AlBi₂FeO₆ [#146], +3% strain along [0001], no Poisson relaxation by LDA+U → magnetization M 0.50 Bohr magnetons per atom
ZnCo3C [Pm-3m] by DFT (PBEsol) → magnetization M 0.20 Bohr magnetons per atom
ordered MoVS₃.₅Se₀.₅ [#6] by optB88-vdW → magnetization M 0.10 Bohr magnetons per atom
Al₄CoNi₂Pt [#139], -1% biaxial strain parallel to (001) by DFT (PBEsol) → magnetization M 0.11 Bohr magnetons per atom